Q: What does HSE06 give for Pd replacing Ga in alpha-gallium mononitride (charge +1, spin 1, about C3v symmetry, nucleus: N with 3 Ga at 1.94 to 1.98 Å and 1 Pd at 2.06 Å, 2.06 Å from the atom with the most spin, mean of 3 alike)?
A: The ¹⁴N principal hyperfine coupling constant (smallest in magnitude) is 5.37 MHz, the principal component of A(¹⁴N) with the second-largest magnitude is 8.62 MHz, the largest-magnitude principal value of the ¹⁴N hyperfine tensor is 28.5 MHz and the core-polarization contribution to the ¹⁴N isotropic hyperfine coupling constant is -8.60 MHz.

Task: estimate the HSE06 result for Pd on Al's site in wurtzite AlN (P63mc) (charge -1, spin 1, about Cs symmetry, nucleus: N with 3 Al at 1.84 to 1.85 Å and 1 Pd at 2.13 Å, 2.13 Å from the atom with the most spin, mean of 2 alike).
Answer: ¹⁴N principal hyperfine coupling constant (smallest in magnitude) 6.17 MHz, principal component of A(¹⁴N) with the second-largest magnitude 7.25 MHz, largest-magnitude principal value of the ¹⁴N hyperfine tensor 21.4 MHz and core-polarization contribution to the ¹⁴N isotropic hyperfine coupling constant -5.05 MHz

Task: estimate the HSE06 result for Si on B's site next to a vacancy of B in h-BN (P63/mmc) (at the measured lattice, charge -1, spin 1/2, about C1 symmetry, nucleus: N with 3 B at 1.43 to 1.47 Å, 2.43 Å from the atom with the most spin).
Answer: ¹⁴N principal hyperfine coupling constant (smallest in magnitude) 8.88 MHz, principal component of A(¹⁴N) with the second-largest magnitude 8.92 MHz, largest-magnitude principal value of the ¹⁴N hyperfine tensor 14.2 MHz and core-polarization contribution to the ¹⁴N isotropic hyperfine coupling constant -1.49 MHz